DFT results

Compound; Space group; Method; Result
Cu₃LaSr₂O₆; No. 123; r2SCAN+U; "electrons per atom (filled shells, La 5d) 1.2; band centre from the valence band top (filled shells, La 5d) -3.31 eV; electrons per atom (filled shells, La 4f) 0.3; band centre from the valence band top (filled shells, La 4f) -2.07 eV; electrons per atom (filled shells, Cu 3d) 9.3; band centre from the valence band top (filled shells, Cu 3d) -3.26 eV"
NbAsSe₃; No. 62; r2SCAN+rVV10; "electrons per atom (filled shells, Nb 4d) 4.1; band centre from the Fermi level (filled shells, Nb 4d) -2.43 eV; electrons per atom (filled shells, As 4s) 1.8; band centre from the Fermi level (filled shells, As 4s) -11.27 eV; electrons per atom (filled shells, As 4p) 2.8; electrons per atom (filled shells, Se 4p) 4.3"